Computed values

DFT (r2SCAN) predicts that hexagonal Y₂AuC (P6₃/mmc) has a formation enthalpy of -0.6 eV atom⁻¹.
DFT (r2SCAN) predicts that orthorhombic V₁₂PtSi₃ (Pmmm) has an average QTAIM atomic volume of V of 11.1 Å³, an average QTAIM atomic volume of Pt of 21.7 Å³ and an average QTAIM atomic volume of Si of 17.8 Å³.